triclinic C15H15NO8 [#2], Cl-on-O substitution, site 2i at 0.24 0.18 0.46, in equilibrium with the phases into which the crystal would decompose
functional: r2SCAN+rVV10 with HSE06 band edges
formation energy at the VBM for charge state +1: 0.16 eV

tetragonal gallium aluminum phosphide (GaAlP2) [#122], interstitial Al, in the growth that favours it most
functional: r2SCAN with HSE06 band edges
formation energy at the VBM for charge state +1: 1.84 eV
formation energy at the VBM for charge state 0: 4.08 eV

cubic double perovskite Ba2ScTaO6, Mg-on-Sc substitution, in the growth that favours it most
functional: r2SCAN with HSE06 band edges
formation energy at the VBM for charge state +2: -0.09 eV
formation energy at the VBM for charge state 0: 1.04 eV
formation energy at the VBM for charge state -1: 1.61 eV

monoclinic barium lanthanum niobium oxide (Ba2LaNbO6) [#12], Cr-on-Nb substitution, in the growth that favours it most
functional: r2SCAN with HSE06 band edges
formation energy at the VBM for charge state +1: 0.12 eV
formation energy at the VBM for charge state 0: 1.63 eV
formation energy at the VBM for charge state -1: 3.64 eV
formation energy at the VBM for charge state -2: 6.28 eV

triclinic scandium niobium oxide (Sc11Nb3O24) [#1], antisite Nb on the Sc sublattice, site 1a at 0.18 0.36 0.88, in the growth that favours it most
functional: r2SCAN with HSE06 band edges
remark: further charges may be stable
formation energy at the VBM for charge state +2: -7.13 eV
formation energy at the VBM for charge state +1: -3.25 eV
formation energy at the VBM for charge state 0: 0.94 eV

rhombohedral LaOF [#166], missing F atom, in the growth that favours it most
functional: r2SCAN with HSE06 band edges
formation energy at the VBM for charge state 0: 0.34 eV

zircon-type ScPO4 [I41/amd], Hf on Sc's site, in the growth that favours it most
functional: r2SCAN with HSE06 band edges
remark: further charges may be stable
formation energy at the VBM for charge state +1: -3.88 eV
formation energy at the VBM for charge state 0: 1.83 eV

monoclinic HfAs2O7 [#14], Al-on-Hf substitution, in the growth that favours it most
functional: r2SCAN with HSE06 band edges
remark: further charges may be stable
formation energy at the VBM for charge state 0: 1.89 eV
formation energy at the VBM for charge state -1: 3.76 eV